Q: What does DFT-PBEsol give for Li6PO5I (space group F-43m) (+3% biaxial strain in (001), no Poisson relaxation) (remark: doubtful)?
A: The m_h* (harmonic average over directions) is 3.140 mₑ.

Task: estimate the TM result for GaAl4P4As (space group R3m).
Answer: m_h* (harmonic average over directions) 0.360 mₑ and 50th-percentile optical transition energy 4.726 eV

Task: estimate the DFT (r2SCAN) result for calcium metagermanate wollastonite (space group P-1) (biaxially strained by +0.8% in the (001) plane) (remark: doubtful).
Answer: m_h* (harmonic average over directions) 4.771 mₑ

Q: What does HLE17 give for LaTaN2O (space group P3221)?
A: The m_h* (harmonic average over directions) is 1.277 mₑ and the 50th-percentile optical transition energy is 4.201 eV.